Calculated properties

Task: estimate the HSE06 result for Sb on Ti's site in rutile TiO2 (P42/mnm) (remark: a further charge may be stable; this method missed its lab check).
Answer: highest stable charge 1 e and lowest stable charge 0.00 e